{"formula": "lanthanum iron nitride (La2FeN3)", "sg": "C2/c", "xc": "HSE06", "computed band-gap energy [eV]": 1.5}
{"formula": "strontium gadolinium iridium oxide (Sr2GdIrO6)", "sg": "C2/m", "xc": "HSE06", "computed band-gap energy [eV]": 0.8}